Calculated properties

formula, space group, system, method, result, expt.
cubic calcium fluoride (110) surface, "Fm-3m, #225", "outermost layer CaF₂, subsurface CaF₂, from the bulk band edges", r2SCAN, ionization energy 7.62 eV, "CaF2 (Fm-3m): ionisation energy 11.96 eV (printed as work function, Fermi energy plus half the gap)"
diamond cubic silicon, -, In_{Si}-S_{Si} associate, HSE06, (+/0) level relative to the valence band maximum 0.95 eV; (+/0) level's depth below the conduction band minimum 0.20 eV, -
cubic AlBa₂O₆Sb (100) surface, "Fm-3m, #225", "outermost layer half a plane of Ba₂O₂, subsurface AlSbO₄", r2SCAN, "surface relaxation Δz of the outer Ba atoms (relative to the slab center, outward positive) -0.07 Å; surface relaxation Δz of the outer O atoms (relative to the slab center, outward positive) 0.02 Å", -
AlAs, -, "Ge migration by the interstitial mechanism, zinc-blende, charge +2", RPA+ on r²SCAN's orbitals, E_mig for diffusion in three dimensions 1.59 eV, -